Simulation summary

| Compound | Space group | Theory | Result |
|---|---|---|---|
| rhombohedral Al15Ca2Mg2 | R-3m | r2SCAN meta-GGA | absorption cross section per unit volume of a small sphere in water from 400 to 700 nm 6.2 μm²/μm³; absorption cross section per unit volume of a small sphere in water from 700 to 1350 nm 2.0 μm²/μm³ |
| Sr3(SH)4S | P-3m1 | r²SCAN+rVV10 | mean Bader atomic volume of strontium 19.4 Å3; mean Bader atomic volume of hydrogen 7.3 Å3; mean Bader atomic volume of sulfur 36.3 Å3 |
| cubic Ba2SnZn | Fm-3m | r2SCAN meta-GGA | interband ε2 at 0.5 eV 39; interband ε2 at 0.75 eV 63; interband ε2 at 1 eV 35; interband ε2 at 1.25 eV 28; interband ε2 at 1.5 eV 14; interband ε2 at 2 eV 23 |
| tetragonal In3RhSc4 | P4/mmm | r2SCAN meta-GGA | magnetic moment 0.00 μB per atom |
| hexagonal BiCaCu | P63/mmc | r²SCAN+rVV10 | absorption cross section per unit volume of a small sphere in water from 400 to 700 nm 13 μm²/μm³; absorption cross section per unit volume of a small sphere in water from 700 to 1350 nm 1.2 μm²/μm³ |
| hexagonal NiSmZn | P-62m | r2SCAN meta-GGA | real part of the dielectric constant at a wavelength of 633 nm -3.0; imaginary part of the relative permittivity at 633 nm 19 |
| SrMg6Cu2 | P4/mmm | r2SCAN meta-GGA | plasma energy 6.31 eV; root mean square (RMS) electron velocity on the Fermi surface 8.93 ×10⁵ m/s; product of resistivity and mean free path 11.5 ×10⁻¹⁶ Ω m²; lowest plasma frequency ωp 5.47 eV; maximum plasma frequency 6.69 eV; ρλ along the most favorable axis 10.2 ×10⁻¹⁶ Ω m² |
| LiAuGa2Te4 | I-4 | r²SCAN+rVV10 shifted to the HSE06 gap | n⊥c (λ = 589 nm) 3.73; nc(589 nm) 3.72 |
| monoclinic C12H16Cl2O2 | P21/c | r²SCAN with spin–orbit coupling | magnitude of the valence-band spin splitting 0.00 meV; k-linear spin-splitting coefficient of the valence band 0.00 eV Å; conduction band spin-splitting energy 0.00 meV; spin-splitting coefficient α for conduction electrons 0.00 eV Å |
| C11H18N4S3 | P21 | r²SCAN+rVV10 | elastic stiffness C46 -0.1 GPa |
| tetragonal Mo4Na4O16Th | I41/a | r2SCAN meta-GGA | average volume per atom 15.4 Å^3/atom |
| orthorhombic CaCu4S3 | Cmcm | r2SCAN meta-GGA | occupation n_3d per Cu atom 9.8; centroid of the occupied Cu 3d PDOS (E_VBM = 0) -2.67 eV; occupation n_3p per S atom 5.1; centroid of the occupied S 3p PDOS (E_VBM = 0) -4.15 eV |
| tetragonal GeTi2 | I4/mcm | r2SCAN meta-GGA | CIE L* 77; color coordinate a* 2; CIELAB b* 5; C*ab 5 |
| orthorhombic BaIn2La2Se7 | Pbam | r²SCAN+rVV10 | conduction-band effective mass 0.20 m_e |
| orthorhombic BeKScTe3 | Cmcm | r²SCAN+rVV10 | mean Bader atomic volume of potassium 22.0 Å3; mean Bader atomic volume of beryllium 3.3 Å3; mean Bader atomic volume of scandium 11.6 Å3; mean Bader atomic volume of tellurium 46.3 Å3 |
| tetragonal YOF | P4/nmm | r2SCAN meta-GGA | energy separation between the two highest valence bands 0.32 eV |